Computed values

Q: What does DFT-PBEsol give for Ir_6 supported on β-Si$_3$N$_4$ (10-10) with 4.5 NH$_2$ per nm² and 4.5 NH per nm² (lowest form found, unreacted with the surface) (remark: the same calculation in r2SCAN+rVV10 missed its lab check; may include a change of the surface itself; an atom lies within the surface)?
A: The energy per atom relative to the bulk metal is 2.77 eV and the cohesive energy per atom of the adsorbed cluster, including its bonding to the surface, vs. free atoms (positive = bound) is 5.60 eV.

Task: estimate the ωB97M-V/SMD//B3LYP-D4 with 12 explicit outer waters and a learned potential's vibrations result for the aqueous conversion of [La(OH)(H2O)7]²⁺ (dodecahedral, singlet) to [La(OH)(H2O)6]²⁺ (pentagonal bipyramidal, singlet) (balanced by liquid water) (remark: not checked against measurements; unsure by about 10 kJ/mol).
Answer: ΔG⦵ at 25 °C 14.0 kJ/mol

Q: What does optB88-vdW//r2SCAN+rVV10 give for the reaction PhPO3H2 → C6H6O3P* + H* (by C-H scission; PhPO3H2 = phenylphosphonic acid) on clean (0001) surface of ruthenium (1.01 nm² cell) (remark: not checked against measurements)?
A: The reaction energy before product desorption, relative to the separated reactants is -2.75 eV.

Q: What does ωB97X-D3(BJ) give for gaseous Si(SiCl3)Cl2 (name: dichloro(trichlorosilyl)silicon)?
A: The Si–Si distance is 2.323 angstrom, the center-to-ligand Si-Cl separation is 2.045 angstrom, the Cl-Si-Cl angle (at the central atom) is 110 degrees, the smallest Cl-Si-Si angle (at the central atom) is 107 degrees and the largest Cl-Si-Si angle (at the central atom) is 108 degrees.

Q: What does ωB97M-V//ωB97X-D3(BJ) give for gaseous Mg(OEt) (name: ethoxomagnesium)?
A: The Mg 3s character of the orbital vacated on vertical ionization is 82 %, the proportion of the orbital vacated on vertical ionisation lying outside the occupied shells of the free atoms is 11 % and the hole-orbital RMS radius (vertical ionisation) is 1.8 angstrom.

Task: estimate the scalar-relativistic r2SCAN result for an isolated pair of neutral V and As atoms (lowest electronic state found).
Answer: highest occupied molecular orbital energy at a separation of 1.2 Å -3.60 eV, highest occupied molecular orbital energy at a separation of 1.3 Å -4.00 eV, highest occupied molecular orbital energy at a separation of 1.4 Å -3.95 eV, highest occupied molecular orbital energy at a separation of 1.5 Å -3.74 eV, highest occupied molecular orbital energy at a separation of 1.6 Å -4.56 eV and highest occupied molecular orbital energy at a separation of 1.8 Å -4.87 eV

Task: estimate the r2SCAN + Boltzmann transport result for C49 hafnium disilicide (Cmcm) (remark: this method missed its lab check).
Answer: ρ$_a$(373 K), phonon-limited 18.6 μΩ cm, phonon-limited electrical resistivity along b at 373 K 47.5 μΩ cm, phonon-limited electrical resistivity along c at 373 K 15.4 μΩ cm and ρ$_{ph}$,avg at 373 K (average over directions) 21.5 μΩ cm

Q: What does r2SCAN+rVV10 give for adsorbed Br atom on the bare (111) surface of iridium (coverage 0.98 per nm²) (remark: this method missed its lab check)?
A: The adsorbate binding energy E$_b$ (more negative = stronger binding) is -3.15 eV and the energy of adsorption from half an isolated Br$_2$ molecule is -1.99 eV.

Q: What does ωB97X-D3(BJ) give for the gas-phase insertion Si(CH3)3(N(CH3)2) + SiCl2 → CH3N(CH3)Si(CH3)2SiCl2CH3?
A: The length of the reacting Si–C bond in the first reactant is 1.87 angstrom, the Mayer bond order (MBO) of the reactive Si–C bond in the first reactant is 1.13 and the q$_{Hirshfeld}$(Si) in the first reactant is 0.41 e.

Task: estimate the B2GP-PLYP-D3(BJ)//ωB97X-D3(BJ) result for the gas-phase dissociative ionization e⁻ + SiMe2(SH) → SiMe2 + SH⁺ + 2 e⁻ (remark: not checked against measurements).
Answer: thermochemical reaction threshold ΔE(0 K) 13.18 eV

Task: estimate the optB88-vdW//rev-vdW-DF2 result for the dissociation of SiH$_3$N(C(CH$_3$)(NCH$_3$))(CH$_3$)* into SiH$_2$N(C(CH$_3$)(NCH$_3$))(CH$_3$)* and H* on Si-terminated CoSi$_2$(111) (remark: not checked against measurements).
Answer: reaction energy with each species adsorbed separately -1.41 eV

Task: estimate the optB88-vdW//rev-vdW-DF2 result for the cyclic surface species cyclo[CH$_2$CH$_2$CH$_2$CH$_2$CH] on the mixed aluminum/cobalt-terminated CoAl(110) face (remark: the same calculation in rev-vdW-DF2 missed its lab check).
Answer: E$_f$ (vs. CH$_4$(g), H$_2$(g)) 3.71 eV

Task: estimate the DFT-HSE06 result for a N interstitial next to a P atom occupying a Si lattice site in 4H-carborundum (4H polytype, charge +1, spin 1/2, on the quasi-cubic site of Si, about C1 symmetry, nucleus: C with 4 Si at 1.86 to 1.88 Å, 2.83 Å from the atom with the most spin, mean of 2 alike).
Answer: smallest-magnitude principal value of the ¹³C hyperfine tensor 10.7 MHz, A(¹³C) principal value (second largest in magnitude) 10.9 MHz, ¹³C hyperfine tensor eigenvalue with the largest absolute value 18.3 MHz and part of the ¹³C hyperfine constant a$_{iso}$ due to core-electron spin polarization -2.05 MHz

Q: What does transition-state theory on HSE06-D3(BJ)//r2SCAN+rVV10 give for bis(ethylcyclopentadienyl)ruthenium adsorbed on a full inhibitor layer of acetylacetone (enol) (bound by Hacac + OH* → C5H7O2* + H2O; 3.3 per nm²), less one molecule per cell, on amorphous HfO2 with 6.7 OH per nm² (1.19 nm² cell) (remark: not checked against measurements; crowded by its periodic images; one patch of a glass that a learned potential made; with estimated vibrations)?
A: The Arrhenius desorption activation energy of the intact molecule at 250 °C is 0.76 eV, the 150 °C rate constant for desorption as the intact molecule, as log10(k/s⁻¹) is 9.1, the 250 °C rate constant for desorption as the intact molecule, as log10(k/s⁻¹) is 10.9 and the 350 °C rate constant for desorption as the intact molecule, as log10(k/s⁻¹) is 12.0.

Q: What does scalar-relativistic r2SCAN give for an isolated system of one neutral zirconium atom and one neutral ruthenium atom (lowest electronic state found, positive if the Ru end is positive)?
A: The dipole moment at a separation of 0.3 Å is 0.93 D, the dipole moment at a separation of 0.35 Å is 3.79 D, the dipole moment at a separation of 0.4 Å is -1.72 D, the dipole moment at a separation of 0.45 Å is 0.81 D, the dipole moment at a separation of 0.5 Å is -1.39 D and the dipole moment at a separation of 0.6 Å is -3.18 D.

Task: estimate the HSE06 on r2SCAN geometries result for a Ga atom (neighbours O at 1.83, 1.84, 1.86 and 1.87 Å; H at 2.14 Å; nearest metal Ga at 3.20 Å; 2.14 Å from the defect) at interstitial H (charge 0; as H on metal; nearest metals Ga at 2.0 Å, Ga at 2.1 Å, Ga at 2.3 Å, Ga at 2.5 Å and Ga at 3.0 Å) in amorphous gallium zinc oxide with an atomic Ga:Zn ratio of 5:1 (remark: a learned potential made the glass; this form is never the stable one in HSE06).
Answer: local s spin magnetization inside the PAW sphere -0.005 electrons, p spin population ρ$_p$ inside the atom's PAW sphere -0.006 electrons and on-site d spin population (PAW sphere) 0.004 electrons

Task: estimate the rev-vdW-DF2 result for the reaction Rh(cyclo[CCHCHCHCH])(C2H4)2* → Rh(C2H4)2* + cyclo[CCHCHCHCH]* on Rh(211) (remark: this method puts whole depositions too far uphill; a pose with a barely broken bond is lower).
Answer: reaction energy with each species adsorbed separately -0.10 eV

Task: estimate the ωB97X-D3(BJ) result for the transition state of the gas-phase reaction Si(OCH3)3(CH2CH2CH3) + cyclo[OSiH2OSiH2OSiH2] → Si(OCH3)2(CH2CH2CH3)(OSiH2OSiH2OSiH2OCH3) (singlet path, step 1 of 2; second reactant: a molecular model of a siloxane ring of three Si; surface modeled: silica).
Answer: Si-O distance (shorter bond that the reaction breaks) 1.76 Å, Si-O Mayer bond order (shorter bond that the reaction breaks) 0.75, Si-O distance (longer bond that the reaction breaks) 1.77 Å, Si-O Mayer bond order (longer bond that the reaction breaks) 0.79, r(Si–O) for the shorter of the bonds formed in the reaction 1.79 angstrom and MBO of the shorter Si–O bond formed by the reaction 0.73

Task: estimate the r2SCAN+rVV10 result for a 5-atom Pd cluster on W(110) (lowest flat-lying form).
Answer: shortest Pd-Pd distance in the cluster 2.76 angstrom, nearest-neighbor distance to a surface W atom 2.54 angstrom, cluster charge by Bader (QTAIM) partitioning -2.57 e, μ$_{spin}$(cluster), Hirshfeld 0.0 Bohr magnetons and metal–support adhesion energy of the whole cluster, with the free cluster held in its adsorbed shape (positive if bound) 21.36 eV

Task: estimate the transition-state theory on ωB97M-V//r2SCAN+rVV10 result for the reaction Si3H8(g) → SiH(SiH3)2* + H* (dissociative adsorption; SiH(SiH3)2 goes to the Ge atom and H to the Si atom) at the two atoms of one dimer (bare Si and bare Ge) on otherwise H-passivated Si(001)-2×1 surface (2.36 nm² cell) (remark: r2SCAN+rVV10 missed its lab check on barriers).
Answer: log10 of the rate in s⁻¹ per unoccupied site for gas-phase reactant at 1 Torr crossing the barrier at 400 °C 2.3, log10 of the rate in s⁻¹ per unoccupied site for gas-phase reactant at 1 Torr crossing the barrier at 600 °C 2.0, log10 of the rate in s⁻¹ per unoccupied site for gas-phase reactant at 1 Torr crossing the barrier at 800 °C 1.8, log10 of the rate in s⁻¹ per unoccupied site for gas-phase reactant at 1 Torr crossing the barrier at 1000 °C 1.7, base-10 logarithm of the rate constant (s⁻¹) at 400 °C, with the adsorbed state as the initial state 9.0 and base-10 logarithm of the rate constant (s⁻¹) at 600 °C, with the adsorbed state as the initial state 9.8

Q: What does transition-state theory on ωB97M-V//r2SCAN+rVV10 give for pyridine adsorbed on (3 NH$_2$ + 1 NH$_3$) per 4 top Al atoms on AlN(0001) (1.00 nm² cell, gas at 10 Pa) (remark: not checked against measurements; the polar slab has an unscreened field)?
A: The log10 of the equilibrium fractional coverage of the molecular (non-dissociated) precursor state at 250 °C, ignoring its reactions is -6.7.

Task: estimate the RPBE on rescaled rev-vdW-DF2 geometries result for O incorporated at one Si lattice site lying 4.2 Å under the mixed Ru/Si termination of CsCl-type RuSi(110) (O relaxes off the site) (remark: the same calculation in rev-vdW-DF2 missed its lab check on pure metals).
Answer: E$_{sub}$ (O from H$_2$O(g) − H$_2$(g), Si to Si(s)) 3.85 eV

Task: estimate the B3LYP-D4/C-PCM result for transition state 1 of the Si(OH)$_3$-NHSiF$_3$ + HF$_2$⁻ reaction in water (Si-N cleavage, silicon nitride cluster model) (3 further explicit waters, etchant at 1 mol/L, associative path; at this point: Si-F forms and H transfer).
Answer: d(Si–N) for the bond to the leaving group 1.734 angstrom, imaginary frequency (absolute value) 75 1/cm, Si···F distance for the bond being formed 2.617 angstrom and ∠(incoming group···central atom–leaving group) 82 °

Task: estimate the r2SCAN+rVV10 result for AlMe2(OiPr) adsorbed on Si(100)-(2×1), with one OH and one H on each dimer, and every OH on the same side of the row (coverage 0.85 per nm², intact).
Answer: net Bader charge of the adsorbate 0.05 e and vacuum level shift upon adsorption 0.33 eV